First-principles data

Ti2ZrCN2 (P3m1), uniaxial strain ∥ [1-100]: -2%
functional: r²SCAN
average lateral strain: 0.464 %